Simulation summary

rhombohedral NaSn₂N₂ in R-3m / r2SCAN+rVV10 / formation energy from the elements -0.10 eV/atom
tetragonal LaMn₂Ge₂ in I4/mmm / DFT (r2SCAN) / magnetic moment per atom 0.00 Bohr magnetons per atom [measured: saturation moment per atom 0.6 μB (ThCr2Si2 type, powder, 4.2 K, at 20 kOe, Faraday method)]
cubic BeAl₂O₄ in Fd-3m / DFT (r2SCAN) / density 3.71 g/cc / E_compound − E_competing phases 54 meV per atom / cohesive energy per atom 6.37 eV/atom [measured: BeAl2O4 (chrysoberyl, Pnma): density 3.69 g/cm³ (X-ray density from cell)]
beta-Nb₂C / DFT (r2SCAN) / ρ_ph(300 K) along the best-conducting direction (r2SCAN, SOC-corrected where applicable) 30.50 μΩ cm
trigonal Cs₂Au₅In₈ in P-3m1 / DFT (r2SCAN) / compression modulus 34 GPa
orthorhombic MgSc₂S₃ in Immm / r2SCAN+rVV10, for the best-conducting or the mean polarisation / energy of the first plasmon for the polarisation of highest conductivity or averaged over polarisations 2.37 eV
monoclinic Mo₃Al₂Ge₄ in C2 / Meep, on r2SCAN / extinction ratio of the wire grid at 365 nm 56.3 dB / WGP transmittance at 365 nm 59 %
Tl4PbBi3 in Pmm2 / DFT (r2SCAN) / density 10.79 g/cc / E_compound − E_competing phases 36 meV per atom / cohesive energy per atom 2.24 eV/atom / DOS(E_F) 0.45 per eV per atom
Cu2GaAlSe4 in I-4, carriers: electrons / PBEsol, with HSE06's band energies / percentage of n-type resistivity due to acoustic-phonon scattering, rounded to the nearest 5% 0.00 % / HSE06 electron DOS effective mass 0.15 m_e
orthorhombic Ba₃SnS in Pnma, temperature: 300 / Boltzmann equation in r2SCAN+rVV10 / directionally averaged lattice thermal conductivity κ_L at 300 K from the r2SCAN phonon BTE 0.89 W m⁻¹ K⁻¹ / lowest directional κ_L at 300 K (r2SCAN, phonon BTE) 0.79 W m⁻¹ K⁻¹ / ratio of maximum to minimum directional lattice thermal conductivity at 300 K from the Boltzmann transport equation with the r2SCAN functional 1.31 / average phonon broadening relative to mode frequency at 300 K from the BTE with the r2SCAN functional 2.17 % / proportion of κ_L due to wave-like phonon tunnelling at 300 K (Boltzmann equation, r2SCAN) 12.30 %
rhombohedral SrYZr₂N₄ in R-3m / DFT (r2SCAN) / formation energy from the elements -1.78 eV/atom
Pb2TeI2 in R-3m, wavelength: 630, thickness: 500, diameter: 5, bias: 0, gap: HSE06, bands: semilocal / AMSET (on r2SCAN's bands) / electron mobility in the photodiode 71.8 cm² V⁻¹ s⁻¹ / μ_h (photodiode) 36.4 cm² V⁻¹ s⁻¹
tetragonal ZrSiTe in P4/nmm / r2SCAN+D4 / G-modulus 40 GPa / Young's modulus of elasticity 94 GPa
cubic ThOs₄Sb₁₂ in Im-3 / DFT (r2SCAN) / G-modulus 72 GPa / Young's modulus of elasticity 179 GPa
Al4GeAs3 in P-43m, (100) surface / DFT (r2SCAN) / workfunction 4.57 eV
α-Zn₂SiO₄ / DFT (r2SCAN) / G-modulus 36 GPa / Young's modulus of elasticity 99 GPa
rhombohedral CuFe₂PtO₄ in R-3m / r2SCAN+U / maximum atomic magnetic moment μ_max 3.95 Bohr magnetons / magnetic polarization J 0.00 T / Fermi-level spin polarization magnitude 0.00 % / energy change from FM to the most stable non-FM ordering -15 meV per magnetic atom
rhombohedral Na₂SnGeI₃Br₃ in R3, (01-15) face / r2SCAN+rVV10 / specific surface energy 0.23 J m⁻²
Y2ZnS4 in Fd-3m / r2SCAN+rVV10 with independent particles and HSE06's gap / spread in the absorption edge across light polarizations 0.00 eV / independent-particle electronic dielectric constant 5.71 / maximum theoretical power conversion efficiency (PCE) of a solar absorber layer 500 nm thick 11.7 % / absorption coefficient at 589 nm 0.47 per μm
PbSn3O8 in P2, (110) surface / r2SCAN+rVV10 / specific surface energy 1.60 J m⁻²
Pd7Au2O10 in I41 / DFT (r2SCAN) / density 8.69 g/cc / E_compound − E_competing phases 34 meV per atom / cohesive energy per atom 3.80 eV/atom / DOS(E_F) 0.09 per eV per atom
cubic Li₂AgSb in F-43m, gap: G0W0, wavelength: 365, period: 100, width: 30, height: 150 / r2SCAN with the gap of G₀W₀@r2SCAN, with independent particles / n (film, λ = 365 nm) 4.18 / Im(ñ) of the film at 365 nm 2.41
NaLi3Be2F8 in Ima2 / r2SCAN, of the electrons alone, at long wavelengths / birefringence 0.002 / real part of the refractive index 1.374
MgTe in R-3m, (01-15) surface / r2SCAN+rVV10 / specific surface energy 0.58 J m⁻²
rhombohedral YBiSe₂ in R-3m / r2SCAN+rVV10 / G-modulus 15 GPa / Young's modulus of elasticity 41 GPa
cubic LiBa₂Bi in Fm-3m / r2SCAN+rVV10 / magnetic moment per atom 0.00 Bohr magnetons per atom
triclinic CrTi₂VO₅N in P1 / DFT (r2SCAN) / G-modulus 101 GPa / Young's modulus of elasticity 264 GPa
ZnBeTe2 in P-4m2 / DFT (r2SCAN) / cell volume per atom 25.5 A^3/atom
Zn2SnSiSb4 in I-4 / hybrid DFT (HSE06) / cell volume per atom 29.6 A^3/atom
tetragonal Pb₄ZrTi₃O₁₂ in I4mm / DFT (r2SCAN) / r2SCAN-BTE κ_l ∥ a at 300 K 2.37 W m⁻¹ K⁻¹ / lattice thermal cond. κ_latt ∥ b (T = 300 K, r2SCAN, Boltzmann eq.) 2.37 W m⁻¹ K⁻¹ / lattice thermal conductivity along [001] at 300 K obtained by solving the BTE with r2SCAN force constants 1.43 W m⁻¹ K⁻¹ / MFP below which phonons contribute 50% of κ_lat at 300 K (r²SCAN, BTE) 5.3 nm / isotopically pure average lattice thermal conductivity at 300 K (r2SCAN, BTE) 2.06 W m⁻¹ K⁻¹ / fractional four-phonon contribution to the inverse lifetime of heat-carrying phonons at 300 K from Boltzmann transport theory at the r2SCAN level 24.0 %
tetragonal ClF in I4mm / r2SCAN+rVV10 / density 1.96 g/cc / E_compound − E_competing phases 174 meV per atom / cohesive energy per atom 1.48 eV/atom
orthorhombic SrPt₂As₂ in Pbcn, temperature: 600, bands: hse06, carriers: electrons, doping: 19 / perturbation theory (r2SCAN) / AMSET input high-frequency relative permittivity 15.4